Calculated properties

When the reaction O-AlMe2* + H → O-AlMe* + CH4 (ligand's removal by a hydrogen atom; following O-H* + AlMe3 → O-AlMe2* + CH4; the grafted Al is bonded to one O and one OH of the surface) on α-cristobalite SiO2(101) terminated by 4.9 non-geminal single silanol groups per nm² (A = 1.63 nm² per surface cell) is calculated with r2SCAN+rVV10, the zero-point correction to E_a from the adsorbed state is 0.12 eV, the ZPE correction to the apparent activation barrier, measured from the separated reactants is 0.14 eV, the ZPE correction to the adsorption energy of the unreacted adsorbed state is 0.02 eV and the ZPE correction to the reaction energy, separated reactants → separated products is 0.23 eV.
We ran r2SCAN+rVV10 on the reaction SiH2I2(g) → SiH2I* + I* (dissociative adsorption) at two bonded surface atoms (bare Ge and bare Ge) on otherwise hydrogen-terminated Ge(110) surface (A = 1.36 nm² per surface cell) and found that its zero-point correction to E_a from the adsorbed state is -0.01 eV, its ZPE correction to the apparent activation barrier, measured from the separated reactants is 0.00 eV, its ZPE correction to the adsorption energy of the unreacted adsorbed state is 0.01 eV and its zero-point correction to ΔE_rxn, from the separated reactants to the product is 0.03 eV.
When the etch step (*N)2(*NH)SiF + HF(g) → (*N)(*NH)SiF2 + *NH (HF breaking the Si-N back bond (to *N)) on β-Si3N4(0001) with 6.0 OH and 6.0 NH per nm² (1.50 nm² cell) is calculated with r2SCAN+rVV10 (remark: the saddle may be that of another motion; the surface is metastable, as it has a lower form), the ZPE(TS) − ZPE(adsorbed reactant) is 0.03 eV and the change in zero-point energy from the separated reactants to the transition state is 0.11 eV.
We ran r2SCAN+rVV10 on the reaction Hf(NMe2)4 → Hf(NMe2)3* + NMe2* (dissociative adsorption) on clean (10-10) surface of GaN (A = 0.99 nm² per surface cell) (remark: crowded by its periodic images; other bonds change too) and found that its zero-point correction to E_a from the adsorbed state is -0.02 eV and its ZPE correction to the apparent activation barrier, measured from the separated reactants is -0.03 eV.
We ran r2SCAN+rVV10 on the etch step (*O)(*Si)(*SiCl)SiCl + HCl(g) → (*Si)(*SiCl)SiCl2···*OH (HCl adding across the Si-O back bond; O inserted in one of its back bonds) on chlorine-passivated Si(100)-2×1 surface with one chlorine atom on each dimer atom (simulation cell of 1.18 nm²) and found that its ZPE(TS) − ZPE(adsorbed reactant) is 0.08 eV, its change in zero-point energy from the separated reactants to the transition state is 0.10 eV, its zero-point energy correction to the adsorption energy prior to reaction is 0.02 eV and its zero-point vibrational energy (ZPVE) contribution to the reaction energy from isolated reactants to product is 0.13 eV.
When the ligand transfer F* + AlCl(CH3)2 → CH3* + AlFCl(CH3), which hands CH3 to a top Hf atom (originally bonded to 5 F and 1 O) on am-HfO2 with 6.7 F per nm² of surface (surface area of 1.19 nm² per cell) is calculated with r2SCAN+rVV10 (remark: one patch of a glass that a learned potential made; the surface is metastable, as it has a lower form), the zero-point vibrational energy correction to the barrier from the adsorbed state is -0.02 eV, the zero-point vibrational energy correction to the TS energy, with separated reactants as the zero of energy is 0.05 eV, the ZPE correction to the adsorption energy before reaction is 0.07 eV and the ZPE correction to the reaction energy (separated reactants → separated products) is 0.00 eV.
We ran r2SCAN+rVV10 on the reaction TiCl2* → TiCl* + Cl* (further dissociation; following TiCl4 → TiCl3* + Cl* and then TiCl3* → TiCl2* + Cl*; the grafted Ti is bonded to four Mo of the surface) on bare Mo(110) surface (A = 1.12 nm² per surface cell) and found that its ΔE_ZPE for the forward barrier, measured from the beginning of the path is -0.01 eV.
When the reaction SiH4(g) → SiH3* + H* (dissociative adsorption) at the two atoms of one dimer (bare Si and bare Si) on clean Si(001)-2×1, with one As atom in the nearest like top site that isn't bonded to the site (2.36 nm² cell) is calculated with r2SCAN+rVV10, the zero-point correction to E_a from the adsorbed state is -0.01 eV, the ZPE correction to the apparent activation barrier, measured from the separated reactants is 0.02 eV, the ZPE correction to the adsorption energy of the unreacted adsorbed state is 0.04 eV and the zero-point correction to ΔE_rxn, from the separated reactants to the product is 0.06 eV.
We ran r2SCAN+rVV10 on the reaction O-H* + O-SiH2Cl* → (O)2SiH2* + HCl (later ligand exchange; following O-H* + SiH2Cl2 → O-SiH2Cl* + HCl; the grafted Si is bonded to one O of the surface) on hydroxylated α-Al2O3(0001) surface (15.3 bridging OH nm⁻²) (A = 1.37 nm² per surface cell) and found that its ΔZPE‡ is -0.03 eV and its difference in zero-point energy between the separated products and the reactant state (products minus reactant) is -0.15 eV.
When the etch step *Ge + *OH + HF(g) → *Ge-F + H2O(g) (HF turning OH into H2O; once the site has reacted with 1 HF) on bare rutile GeO2(110) (1.07 nm² cell) is calculated with r2SCAN+rVV10 (remark: sensitive to the slab's thickness), the zero-point vibrational energy correction to the barrier from the adsorbed state is -0.08 eV, the zero-point vibrational energy correction to the TS energy, with separated reactants as the zero of energy is 0.02 eV, the ZPE correction to the adsorption energy before reaction is 0.09 eV and the ZPE correction to the reaction energy (separated reactants → separated products) is -0.02 eV.
We ran r2SCAN+rVV10 on the reaction SiHCl3(g) → SiCl3* + H* (dissociative adsorption) at two neighbouring atoms of a step's edge (bare Si and bare Si) on H-precovered 4H-SiC(000-1) surface with bilayer steps, bare only where the reaction needs open sites (A = 2.62 nm² per surface cell) (remark: a structure isn't fully relaxed; its electronic state is in doubt) and found that its zero-point correction to E_a from the adsorbed state is -0.08 eV, its ZPE correction to the apparent activation barrier, measured from the separated reactants is -0.08 eV, its ZPE correction to the adsorption energy of the unreacted adsorbed state is 0.00 eV and its zero-point correction to ΔE_rxn, from the separated reactants to the product is 0.05 eV.
When the etch step *PtCl3 + *Cl → PtCl4(g) (the Pt is an adatom, and takes Cl from the terrace) on Pt(111) with its terrace covered by 5.6 Cl per nm² (surface area of 1.07 nm² per cell) is calculated with r2SCAN+rVV10 (remark: its electronic state is in doubt), the zero-point energy correction to the barrier height is -0.01 eV.
When the reaction Cl* + H* → HCl(g) (recombinative desorption) at two neighbouring atoms of a step's edge (Ge-Cl and Ge-H) on otherwise hydrogen-covered silicon (001)-(2×1) surface with SB steps in the nonrebonded configuration (A = 4.73 nm² per surface cell) is calculated with r2SCAN+rVV10 (remark: the saddle may be that of another motion), the ΔZPE‡ is -0.04 eV.
We ran r2SCAN+rVV10 on the etch step *Rh + *F → RhF(g) (the Rh is an adatom, and takes F from the terrace) on Rh(111) with its terrace covered by 1.0 F per nm² (surface area of 0.99 nm² per cell) (remark: r2SCAN+rVV10's magnetism here may be an artefact; the saddle may be that of another motion) and found that its zero-point energy correction to the barrier height is -0.01 eV.
When the ligand transfer O* + Hacac → O-H* + acac*, which hands acac to a top Y atom (originally bonded to 5 O) on clean bixbyite Y2O3(111) (surface area of 1.94 nm² per cell) is calculated with r2SCAN+rVV10, the zero-point vibrational energy correction to the barrier from the adsorbed state is -0.06 eV, the zero-point vibrational energy correction to the TS energy, with separated reactants as the zero of energy is -0.06 eV, the ZPE correction to the adsorption energy before reaction is 0.01 eV and the change in zero-point energy from the separated reactants to the product is 0.00 eV.
We ran r2SCAN+rVV10 on the etch step *NbOF + *F → NbOF2(g) (the Nb is an adatom, and takes F from the terrace) on Nb(110) with its terrace covered by 3.3 F per nm² (surface area of 1.23 nm² per cell) (remark: its electronic state is in doubt) and found that its zero-point energy correction to the barrier height is -0.01 eV.